Computed values

amorphous InGaZnO4 (cooled at 270 K/ps), Ga atom (bonded to 4 O; 3.40 Å from the defect) at an O vacancy (charge +2; the missing O was bonded to 1 In, 1 Ga and 2 Zn; nearest metals Ga at 2.2 Å, In at 2.4 Å, Zn at 2.7 Å, Zn at 2.9 Å and Ga at 3.3 Å) | HSE06 on r2SCAN geometries (remark: such values missed their lab check; a learned potential made the glass) | ⁷¹Ga quadrupole coupling constant (C_Q) 20.0 MHz